First-principles data

Crystal  Space group  Case  Method  Remark  Result
HfTiSi₂  P2₁/m  -  PET-MAD-S 1.6 (machine-learned potential)  -  ΔEf -0.81 eV atom⁻¹
chalcopyrite ZnSiP₂  -  (1 1 0)-oriented surface, thickness t = 13.4 Å  HSE06@PBE  -  EA 4.46 eV
WMoC  P3m1  (11-20) surface, 4.6 Å film  GGA-PBEsol  -  surface energy σ 3.51 J/m2
SnO₂  -  (010)-cut slab, approximately 12 Å thick  GGA-PBEsol  -  EA 6.43 eV
Pb₃Cd₃Se₂STe₃  Cm  -  GGA-PBE  doubtful: the gap is so narrow that the bands may be inverted  reciprocal of the direction-averaged inverse hole effective mass 0.463 m₀
MgPb  R3̄m  (112̄0)-oriented surface, thickness t = 5.3 Å  GGA-PBE  -  nearest-neighbor distance averaged over all atoms 3.106 Å; slab thickness between the outermost nuclei 3.321 Å; minimum nearest-neighbour distance 3.080 Å
Zn₅S₃Se₂  R3m  -  GGA-PBEsol  -  calculated Eg 1.40 eV
In₂PAs  Pm  -  GGA-PBEsol  -  a 7.312 Å; lattice constant b 4.223 Å; lattice parameter c 10.35 Å